Computed values

crystal & symmetry & case & theory & result \\
\hline
(11-20) GeSi4C surface & P3m1, #156 & 5.5 Å slab & GGA-PBEsol & nearest-neighbor distance averaged over all atoms 2.109 Å; distance between the top and bottom atomic planes of the slab 4.577 Å; minimum distance between any two atoms 1.551 Å \\
GeSb2Se4 & R-3m & (10-11) surface, 3.5 Å film & GGA-PBE & computed VBM–CBM gap 0.00 eV \\
orthorhombic PtSi & Pnma & (010) surface, 5.4 Å film & GGA-PBEsol & mean density of states in a window of roughly ±0.2 eV centred on E_F 0.391 states/eV per atom \\
Al4GaAs3Sb2 & Cm, #8 & In on the Al site (next to 3 As and 1 Sb), sublattice concentration 1/12 & GGA-PBEsol & substitutional energy 0.33 eV \\